Crystal  Space group  System  Method  Remark  Result
gaseous CoCp(CO)(CNMe)  -  name: carbonyl(cyclopentadienyl)(methyl isocyanide)cobalt  PBE0-D3(BJ)//ωB97X-D3(BJ)  not checked against measurements; the double hybrid and the other functionals disagree  adiabatic ionization energy (AIE) 6.05 eV; EA_ad 0.28 eV
aqueous cleavage of the Si-C bond of Si(OH)-CH2 at a corner of the cage Si4(CH2)6, whose other corners bear H (a cluster model of SiC) by water  -  3 additional explicit waters, pure water, dissociative mechanism  PBE0-D3(BJ)/SMD//B3LYP-D4  this method missed its lab check  relative Gibbs energy of the pre-reactive complex (25 °C, separated reactants as zero) 13.6 kJ mol⁻¹; Gibbs energy of the first transition state relative to the separated reactants (Si-C breaks and 3 H transfers, 25 °C) 194.8 kJ/mol; G(intermediate) − G(separated reactants) at 25 °C (bond cleaved, no new bond in its place) 102.1 kJ mol⁻¹; relative Gibbs energy of the post-reaction complex (25 °C, separated reactants as zero) -48.6 kJ mol⁻¹
initially clean Mo(110) with 7.2 H atoms added per nm²  -  recoil ejection of MoH from the surface, outward normal recoil on the MoH moiety as a whole, bridging ligands shared with neighbours included, surface coordination 10 Mo-Mo/1 Mo-H/2 H-Mo, Mo 1.11 Å down from the highest atom, 0.84 nm² surface cell, 0 K, 8.089 eV, one trajectory, ejecta defined as the kicked atoms with ligands still bound, less any that have separated  r²SCAN molecular dynamics  -  fragment rise at 13.99 fs 0.54 Å; fragment rise at 27.19 fs 1.01 Å; fragment rise at 42.59 fs 1.51 Å; fragment rise at 60.13 fs 2.01 Å; fragment rise at 82.13 fs 2.52 Å; fragment rise at 110.73 fs 3.03 Å
interstitial Ir in amorphous La2Si2O7  -  Fermi level in the centre of the gap  DD-PBE0 on r²SCAN geometries  not checked against measurements; a learned potential made the glass  most stable charge state 1 e
cubic trimolybdenum silicide (Mo3Si)  Pm-3n, no. 223  N bound to the Si vacancy, N neighboring 4 Mo, after a single Mo hop from its own site to one normally held by Si  r²SCAN  -  d_min(N-Mo) 1.98 Å; N–vacancy distance (vacancy on the nearest ideal Mo site) 1.21 Å
edge-site Si(OH)F-Si bond of a Si10 cluster model of H-terminated Si(100), oxidized in water by a CH3CO3H + HF mixture  -  3 extra waters included explicitly, relative to the preassociated etchant at 1 M, multistep oxidation path  PBE0-D3(BJ)/SMD//B3LYP-D4  this method missed its lab check  ΔG‡(25 °C, largest rise from reactants or any earlier minimum) 51.5 kJ mol⁻¹; log10(k_Eyring/s⁻¹) per bond at 25 °C with 1 mol/L pre-associated etchant 3.8
amorphous InGaZnO_x (In/Ga/Zn molar ratio 1/4/1)  -  H atom (of a hydroxyl; nearest O at 0.997 and 1.74 Å; its O has Ga at 1.97 Å (which has 5 O), In at 2.15 Å (6 O), Zn at 2.21 Å (5 O)) at interstitial H (charge +1; as a hydroxyl; nearest metals Zn at 2.5 Å, Ga at 2.6 Å, In at 2.6 Å, Ga at 2.8 Å and Ga at 2.8 Å)  LAK on r²SCAN geometries  such values missed their lab check, which had only other elements; a learned potential made the glass; includes a lasting rearrangement of the glass  C_Q (e²qQ/h) of ²H 0.200 MHz; EFG asymmetry parameter η 0.06
clean (0001) surface of β-Si3N4  -  F atom (bonded to Si of the surface) of reacted BF3 (split into BF2 (on N and Si) and F (on Si)), coverage 0.67 × 10¹⁴ cm⁻²  HSE06 ΔSCF on r²SCAN+rVV10 geometries  not checked against measurements; the surface is metastable, as it has a lower form; other products may be lower  EB(F 1s) − EB(F 1s, F bonded to B in BF3 gas) -2.98 eV
exchange reaction AlH(CH3)2(g) + SiH4(g) → AlH2(CH3)(g) + SiH3CH3(g)  -  -  r²SCAN-D4//ωB97X-D3(BJ)  not checked against measurements  activation enthalpy at 298 K relative to the separated reactants on the singlet surface 75.7 kJ mol⁻¹
fluorinated (-111) surface of monoclinic HfO2, carrying 18.3 F per nm², after 2.3 exchanges per nm², each of an O for 2 F  -  one impact of a neutral 25 eV Ar atom, normal incidence, impact parameter 1.32 Å to F (1.0 Å above the top) and 0.56 Å to Hf (0.5 Å below the top), slab at 0 K  r²SCAN molecular dynamics  the total energy wasn't well conserved; one trajectory, not a mean  end-of-run kinetic energy of the non-escaping atoms at t = 545 fs 3.96 eV; ΔE_pot at end of run (545 fs) 5.64 eV; energy lost to the surrounding solid (modeled as damping) by the end of the simulation at 545 fs 5.17 eV
O_i point defect near the interface of a-HfO2 on a-Al2O3  -  5.1 Å from interface 2 in a-Al2O3, bonded to 2 O for q = +2 and to 3 Al for q = -2  TASK  one site in one model; a metastable level in HSE06; the glass itself may hold the carrier; its depth differs with its charge; the same calculation in HSE06 missed its lab check  thermodynamic transition level ε(+2/+1) relative to the valence band maximum of amorphous HfO2 0.40 eV
AbA Ca-stacked BP on MoSSe, with the MoSSe atomic planes S, Mo, Se from the bottom up  -  stacking listed bottom to top, anions in uppercase, layers strained to a common in-plane lattice constant  optB86b-vdW  not checked against measurements  E_VBM − E_vac (top side) -5.171 eV; E_CBM − E_vac (top side) -4.359 eV
amorphous oxide of In and Ga in the atomic ratio 1:2  -  O atom (bonded to 3 Ga; 3.85 Å from the defect) at interstitial H (charge -1; as H on metal; nearest metals Ga at 1.7 Å, In at 2.1 Å, Ga at 2.5 Å, Ga at 3.1 Å and Ga at 3.4 Å)  HSE06 on r²SCAN geometries  such values missed their lab check; a learned potential made the glass; usually not the lowest form at this charge  electric quadrupole coupling constant C_Q of the O-17 nucleus 6.15 MHz
sinoite (disilicon dinitride oxide)  -  Al_Si-F_O complex, charge state 0, C1 symmetry  r²SCAN  -  mean Al–N distance (defect Al to 3 N neighbours) 1.792 Å; F–Si bond length at the defect 1.700 Å; total spin magnetic moment 0 Bohr magnetons
dehydrated amorphous SiO2 with strained, exposed Si sites and 1.4 free OH/nm²  -  Cl atom (in Cl5Ta; bonded to Ta; Cl-Ta 2.32 Å; one of 3 alike) of reacted TaCl5 (inserted into a surface Si-O bond), coverage 0.69 × 10¹⁴ cm⁻²  r²SCAN ΔSCF on r²SCAN+rVV10 geometries  not checked against measurements; one small patch, and a learned potential made the glass; the surface is metastable, as it has a lower form; other products may be lower  Cl 2p3/2 chemical shift referenced to gas-phase TaCl5, mean of 5 Cl bonded to Ta -1.52 eV; ΔBE_i(Cl 2p3/2) vs. gas-phase TaCl5 (Cl bonded to Ta), mean over 5 such atoms -0.81 eV; CLS_FS of Cl 2p3/2 with respect to Cl bonded to Ta in gaseous TaCl5, a mean over 5 such atoms -0.71 eV
I:CdSe in the wurtzite (P6₃mc) structure at [I] = 4.9×10²⁰ cm⁻³, i.e. 2.78% of the Se sites  -  neutral dopants in a periodic supercell, lattice constants fixed at the undoped r2SCAN+rVV10 values, without SOC  TASK on r²SCAN geometries  not checked against measurements  EF − EC (undoped host with the same number of electrons in jellium) 0.964 eV
Si(100)-(2×1), with one Br on each dimer atom  -  one impact of a neutral 50 eV Ar atom, incident at 30° from the normal, on a line that passes 1.79 Å from Br 2.1 Å above the top and 1.40 Å from Si at the top, slab at 0 K, depths below the host's highest atom, negative above it  r²SCAN molecular dynamics  one trajectory, not a mean  projectile–nearest-atom separation at 26.7 fs 2.24 Å; projectile–nearest-atom separation at 31.2 fs 2.28 Å; projectile–nearest-atom separation at 47.9 fs 1.40 Å; projectile–nearest-atom separation at 192.5 fs 3.27 Å; projectile–nearest-atom separation at 322.7 fs 3.36 Å; projectile–nearest-atom separation at 418.1 fs 3.96 Å
amorphous Ta2O5 with 4.7 OH per nm²  -  adsorbed product of the step O-H* + Zr(NEtMe)4 → O-Zr(NEtMe)3* + HNEtMe, coverage 0.79 per nm²  r²SCAN on r²SCAN+rVV10 geometries  one small patch, and a learned potential made the glass; the surface is metastable, as it has a lower form; the product may have lower forms  adsorbate-induced VL shift vs. the surface before adsorption -0.23 eV
amorphous oxide of Ga and Zn in the atomic ratio 5:1  -  O atom (bonded to 2 Ga and 1 Zn; 3.71 Å from the defect) at an O vacancy (charge 0; the missing O was bonded to 3 Ga; nearest metals Ga at 1.5 Å, Ga at 1.6 Å, Ga at 2.2 Å, Ga at 3.1 Å and Zn at 3.5 Å)  LAK on r²SCAN geometries  such values missed their lab check; a learned potential made the glass; the sign means little, as η is near 1  electric quadrupole coupling constant C_Q of the O-17 nucleus -4.88 MHz
bilayer of WSiGeN4 (N-Si-N-W-N-Ge-N from the bottom) sliding from AbBcBbA BaAcAaB to AbBcBbA CbBaBbC stacking  -  site order: bottom to top, uppercase = anion  optB86b-vdW  not checked against measurements; this method probably binds layers somewhat too strongly  interlayer binding energy (in AbBcBbA BaAcAaB stacking) 29.36 meV/Å²; sliding barrier (out of AbBcBbA BaAcAaB stacking) 41.30 meV per unit cell; sliding barrier per area (out of AbBcBbA BaAcAaB stacking) 5.453 meV/Å²; sliding barrier (out of AbBcBbA CbBaBbC stacking) 0.98 meV per unit cell
the gas-phase addition MoO2Br2 + HF → MoO(OH)Br2F  -  -  transition-state theory with Eckart tunneling on r²SCAN-D4//ωB97X-D3(BJ)  not checked against measurements; may be far slower at low pressure  base-10 logarithm of the limiting high-pressure rate constant k∞ in cm³ molecule⁻¹ s⁻¹ at 100 °C -19.0; base-10 logarithm of the limiting high-pressure rate constant k∞ in cm³ molecule⁻¹ s⁻¹ at 200 °C -17.8; base-10 logarithm of the limiting high-pressure rate constant k∞ in cm³ molecule⁻¹ s⁻¹ at 300 °C -17.0; base-10 logarithm of the limiting high-pressure rate constant k∞ in cm³ molecule⁻¹ s⁻¹ at 400 °C -16.5
alpha-aluminum oxide  -  F_O-Zr_Al complex, charge +1, spin 1/2, about C1 symmetry, nucleus: Al with 6 O at 1.84 to 2.00 Å, 3.56 Å from the atom with the most spin  DD-PBE0 on HSE06 geometries  the isotropic part lacks core polarization  a_iso(²⁷Al) 17.9 MHz; ²⁷Al anisotropic hyperfine constant b (A∥ = a + 2b) 1.17 MHz
amorphous oxide of Ga and Zn in the atomic ratio 1:5  -  Zn atom (bonded to 4 O; 3.91 Å from the defect) (the higher in coupling of 2 such) at an O vacancy holding two H (charge +2; as one H on metal and a hydroxyl; the missing O was bonded to 4 Zn; nearest metals Zn at 1.9 Å, Zn at 2.0 Å, Zn at 2.4 Å, Zn at 2.7 Å and Zn at 3.5 Å)  HSE06 on r²SCAN geometries  such values missed their lab check; a learned potential made the glass  C_Q(⁶⁷Zn) 33.8 MHz
ZrSiO4  I41/amd  F on O's site, net spin 1 μB at charge 0 and 0 μB at charge -1, in a metastable form at charge 0  r²SCAN  one charge is never the lowest (negative U); this method missed its lab check  charge-state transition level (-/0) referenced to the VBM 3.90 eV; charge-state transition level (-/0) under the CBM 1.33 eV
cubic aluminum (Al)  Fm-3m, no. 225  substitutional Ga (Al site) at the 1/2⟨110⟩ dislocation of 60° character, dislocation with b = 1/2⟨110⟩ lying along ⟨110⟩ in the (111) slip plane, defect–image distance 8.5 Å along the line  RPBE on PBEsol geometries  the same calculation in r2SCAN missed its lab check  segregation energy to the dislocation, sign chosen so that positive means attraction 0.11 eV
protonolysis reaction RuOF3I(g) + HI(g) → RuOF2I2(g) + HF(g)  -  -  ωB97M-V//ωB97X-D3(BJ)  this method missed its lab check on transition metals' reaction enthalpies  298 K reaction enthalpy -74.4 kJ mol⁻¹; reaction free energy ΔG at 100 °C and 1 bar -72.2 kJ mol⁻¹; reaction free energy ΔG at 200 °C and 1 bar -71.5 kJ mol⁻¹; reaction free energy ΔG at 300 °C and 1 bar -70.7 kJ mol⁻¹; reaction free energy ΔG at 400 °C and 1 bar -69.9 kJ mol⁻¹
H3O⁺-assisted cleavage of the Zr–N bond in Zr(OH)3-NHZr(OH)3 (a model cluster for the oxidized zirconium nitride surface) by HF in water  -  microsolvated by 3 additional H2O, c(preassociated etchant) = 1 mol/L, entering ligand first adds to the metal center  ωB97M-V/C-PCM//B3LYP-D4  this method missed its lab check; the metal has fewer neighbors than in many solids, so may react far more easily than its film; the metal may hold too few waters; ωB97M-V's barriers on metals are below measured ones; forms with a further bridge, which can be much lower, were left out  ΔG‡(25 °C, largest rise from reactants or any earlier minimum) 57.4 kJ mol⁻¹; log10(k_Eyring/s⁻¹) per bond at 25 °C with 1 mol/L pre-associated etchant 2.7
CH3CH2OH* → CH3CHOH* + H* on Ru(0001) already carrying 4.9 × 10¹⁴ C2H5/cm²  -  surface cell area 1.02 nm²  harmonic transition-state theory on RPBE//rev-vdW-DF2  the layer has a lower arrangement that the search missed; the barrier may be too high, as the path starts above the reactants' lowest state; the search may have missed a lower arrangement of the layer  log10 of the site-normalized backward rate constant in s⁻¹ at unit coverages, 300 °C 8.7; log10 γ (reaction probability per gas-phase collision with the surface, no blocking by the layer, 300 °C) -20.3
V_As carrying 2 extra H atoms near the Al2O3 interface with cation-terminated In0.5Ga0.5As(001)  -  2.0 Å inside In0.5Ga0.5As from interface 1, the cation-terminated top In0.5Ga0.5As (001) surface capped by Al2O3  HSE  one site in one model; shallow levels aren't counted; the passivant doesn't stay bonded at the defect; includes a wider rearrangement of the stack; its depth differs with its charge  lowest-energy charge state with the Fermi level at the In0.5Ga0.5As valence band edge 3 e; thermodynamically stable charge state at EF = E_CBM in In0.5Ga0.5As 1 e
3C-SiC  F-43m  Ag on Si's site, in its lowest form at each charge  r²SCAN  not checked against measurements  charge-state transition level (0/+) referenced to the VBM 0.20 eV; pressure coefficient of ε(+1/0) − EV 3 meV/GPa; pressure coefficient of the energy separation from the (+1/0) level up to the CBM -6 meV/GPa
reaction SiH2I2* → SiH2I* + I* on Ni/Si-terminated NiSi(111) with 1.9 dmap (1-dimethylamino-2-propoxide) per nm² preadsorbed  -  1.54 nm² cell, dmap: 1-dimethylamino-2-propoxide  rev-vdW-DF2  the layer has a lower arrangement that the search missed  stretched Si-I bond length in the TS geometry (bond breaking) 2.99 Å; imaginary frequency of the transition state (magnitude, rigid slab) 43 1/cm; transition-state net Bader charge of the adsorbate -0.60 e; ΔE_ZPE‡ for the forward reaction 0.00 eV
the gas-phase dissociative electron attachment e⁻ + Sn(hmds)(OH) → Sn(OH) + hmds⁻  -  hmds: bis(trimethylsilyl)amido  B2GP-PLYP-D3(BJ)//ωB97X-D3(BJ)  not checked against measurements  Eth (thermochemical, 0 K) 1.09 eV